{"compound": "monoclinic HfO2(-111) fluorinated to 18.3 F atoms/nm²", "system": "Si atom (bonded to 3 H and N; Si-N 1.75 Å; one of 2 alike) of intact adsorbed trisilylamine, adsorption density 0.76 nm⁻²", "method": "r²SCAN ΔSCF on r²SCAN+rVV10 geometries", "remark": "not checked against measurements; the surface is metastable, as it has a lower form; a bond of the surface opens", "ΔBE(Si 2p3/2) vs. Si bonded to 3 H and N in SiH3(NSi2H6)(g) [eV]": -0.43, "initial-state contribution to the Si 2p3/2 core-level shift relative to Si bonded to 3 H and N in gaseous SiH3(NSi2H6) [eV]": 0.42, "ΔE_FS(Si 2p3/2) vs. Si(3 H, N) in SiH3(NSi2H6)(g) [eV]": -0.85}
{"compound": "clean (-111) face of ZrO2 in the monoclinic phase", "system": "Si atom (bonded to 4 F, and to O of the surface) of intact adsorbed SiF4, adsorption density 0.75 nm⁻²", "method": "HSE06 ΔSCF on r²SCAN+rVV10 geometries", "remark": "not checked against measurements; at best metastable, as a reacted form is lower", "E_B(Si 2p3/2) − E_B(Si 2p3/2 of Si bonded to 4 F in gas-phase SiF4) [eV]": -3.20}
{"compound": "NH2- and NH-covered beta-phase Si3N4(0001) (6.0 and 6.0 per nm², respectively)", "system": "Si atom (in Cl5H5HfN3Si2; bonded to 2 N, 2 Cl and Si) of the adsorbed product of the step Hf-N-H* + Si2Cl6 → Hf-N-Si(SiCl3)Cl2* + HCl (earlier: HfCl4 binds at N-H and loses Cl as HCl, then NH3 replaces the grafted group's Cl with NH2, releasing HCl (three times); SiCl3 = trichlorosilyl), adsorption density 0.67 nm⁻²", "method": "PBEsol ΔSCF on r²SCAN+rVV10 geometries", "remark": "not checked against measurements; the product may have lower forms", "Si 2p3/2 XPS chemical shift referenced to the Si atom bonded to Si and 3 Cl in the free Si2Cl6 molecule [eV]": -4.22}